{"formula": "ScZrTi₂P₂(100) surface", "sg": "I4mm", "case": "slab thickness = 3.7 Å", "xc": "r2SCAN", "mean nearest-neighbour distance [Å]": 2.558, "slab thickness between the outermost nuclei [Å]": 2.219, "closest atom–atom distance [Å]": 2.530}
{"formula": "CrAl₂", "sg": "I4₁/amd", "xc": "r2SCAN", "density of states within about 0.4 eV of the Fermi energy [states/eV per atom]": 0.494, "spin polarisation of the electronic states near the Fermi level [%]": 2.69, "largest atomic spin magnetic moment [μB]": 2.923}